First-principles data

hybrid DFT (HSE06) run on cubic TiV2O4 (Fd-3m, no. 227) finished: net magnetic moment μ = 0.00 μB/atom
DFT (PBEsol) run on rhombohedral Rh4Pd3 (R-3m, no. 166) finished: net magnetic moment μ = 0.00 μB/atom
DFT (r2SCAN) run on Heusler Ru2TaAl (Fm-3m, no. 225) finished: net magnetic moment μ = 0.00 μB/atom
r2SCAN+rVV10 run on tetragonal CsPd2AlGe (I4/mmm, no. 139) finished: net magnetic moment μ = 0.00 μB/atom
DFT (r2SCAN) run on tetragonal LiPt2Al (P4/mmm, no. 123) finished: net magnetic moment μ = 0.00 μB/atom
r2SCAN+rVV10 run on LiLa3SnTe3 (P21/m) finished: net magnetic moment μ = 0.00 μB/atom
r2SCAN+rVV10 run on orthorhombic YGaS3 (Ama2, no. 40) finished: net magnetic moment μ = 0.00 μB/atom
DFT (r2SCAN) run on tetragonal Ni5PtZn2 (I4/mmm, no. 139) finished: net magnetic moment μ = 0.35 μB/atom
SCAN run on cubic Bi4Mn6O19 (I23, no. 197) finished: net magnetic moment μ = 0.55 μB/atom
hybrid DFT (HSE06) run on rhombohedral Sr3AgAsO6 (R-3c, no. 167) finished: net magnetic moment μ = 0.00 μB/atom
DFT (r2SCAN) run on Ti2VMo2Rh3C4 (P63/mmc) (remark: the magnetic order is undecided) finished: net magnetic moment μ = 0.11 μB/atom
r2SCAN+rVV10 run on C12F10 (Fdd2) finished: net magnetic moment μ = 0.00 μB/atom
r2SCAN+rVV10 run on Ga2GeSe4 (P21) finished: net magnetic moment μ = 0.00 μB/atom
DFT (r2SCAN) run on tetragonal FeAu2Al2 (I4/mmm, no. 139) finished: net magnetic moment μ = 0.00 μB/atom
r2SCAN+rVV10 run on orthorhombic SiNCl (Pca21, no. 29) finished: net magnetic moment μ = 0.00 μB/atom
r2SCAN+rVV10 run on InTaW8Se6S12 (P63/mmc) finished: net magnetic moment μ = 0.00 μB/atom